formula & case & method & remark & result \\
\hline
bare TiN(100) & reaction Ru(EtCp)(NC4H4) → C11H12NRu* + H* (by C-H scission, on the surface's metal atoms; Ru(EtCp)(NC4H4) = (ethylcyclopentadienyl)(pyrrolyl)ruthenium) at a full inhibitor layer of acetic acid (bound by AcOH → C2H3O2* + ½ H2; 5.6 per nm²), less one molecule per cell,, 1.78 nm² cell & r²SCAN+rVV10 & not checked against measurements; from a constrained structure, not a true saddle & E_TS relative to the separated reactants 0.35 eV; E_TS(inhibited) − E_TS(uninhibited), each at its best site 0.88 eV \\
hydroxylated monoclinic HfO2(-111) slab with a terminal OH density of 2.3 nm⁻² and a bridging OH density of 2.3 nm⁻² & reaction O-H* + Ru(dmbd)(CO)3 → O-Ru(CO)3(dmbd·H)* (Ru(dmbd)(CO)3 = tricarbonyl(2,3-dimethylbutadiene)ruthenium), simulation cell cross-section 1.31 nm² & ωB97M-V//r²SCAN+rVV10 & not checked against measurements & reaction energy from the separated reactants to the adsorbed products, with the surface annealed -0.54 eV \\